Simulation summary

Within r²SCAN+rVV10, ZnSiO3(100) deposited on SrGeTeO6(11-20), coincidence cell 2 is found to have an ideal work of separation of 1.15 J/m^2, a shortest film–substrate distance of 1.95 angstrom and an interface dipole potential step ΔV of -0.725 eV. As(0001) deposited on ZrPtGe(001) was studied in r²SCAN+rVV10, where its ideal work of separation equals 1.33 J/m^2, its shortest film–substrate distance equals 2.41 angstrom and its work function of As minus that of ZrPtGe equals -0.0514 eV.